Simulation summary

Formula & Symmetry & System & Theory & Calculated band-gap energy [eV] & experiment \\
\hline
scheelite SrWO$_{4}$ & I4$_{1}$/a & shear strain of +4.5% between the [001] and [100] directions & GW (G0W0 from HSE06) & 7.11 & - \\
orthorhombic Mo1 Ni1 Pt1 V1 & Pmmm & - & hybrid DFT (HSE06) & 0.00 & - \\
SnGe4SiN8 & I-4 & - & hybrid DFT (HSE06) & 3.21 & - \\
monoclinic Ca3 Sn10 Sr3 & C2 & - & hybrid DFT (HSE06) & 0.00 & - \\
orthorhombic Au1 Bi1 La1 Sb1 & Pmm2 & uniaxial [001] strain of -3% & DFT (r2SCAN) & 0.00 & - \\
trigonal Al2 Lu1 O6 Y1 & P$\bar{3}$m1 & - & DFT (r2SCAN) & 4.25 & - \\
cubic Al1 Ni1 Pt1 Ru1 & F$\bar{4}$3m & - & AM05 & 0.00 & - \\
orthorhombic Ag5 Au1 La4 & Amm2 & - & HISS & 0.00 & - \\
monoclinic C$_{2}$H$_{4}$N$_{2}$Se$_{2}$ & P2$_{1}$/c & constrained to the C$_{2}$H$_{4}$N$_{2}$S$_{2}$ lattice & DD-RSH-CAM+SOC & 3.38 & - \\
PdFe2Te4 & C2/m & spins up-up-down-down & AM05 & 0.00 & - \\
orthorhombic Nb1 Ta1 W2 & Pmmm & - & DFT (r2SCAN) & 0.00 & - \\
orthorhombic Au2 Rh6 Ta1 & Immm & - & DFT (r2SCAN) & 0.00 & - \\
tetragonal Ca2 Cr1 O4 & I4/mmm & opposite spins on successive (101) layers & hybrid DFT (HSE06) & 0.00 & - \\
tetragonal Sb1 Se3 Sm4 & I4/mmm & -3% biaxial strain parallel to (001), zero out-of-plane strain & HISS & 0.00 & - \\
Cu2GaFeO4 & P-6m2 & +2.25% shear strain between [1-100] and [0001] & DFT-PBEsol & 0.00 & CuGa0.5Fe0.5O2 (alloy, delafossite, R-3m): optical gap = 3.4 eV (film, direct) \\
orthorhombic Al1 Co3 Ru1 Ti3 & C222$_{1}$ & shear strain of +2.25% between the [100] and [010] directions & DFT-PBEsol & 0.00 & - \\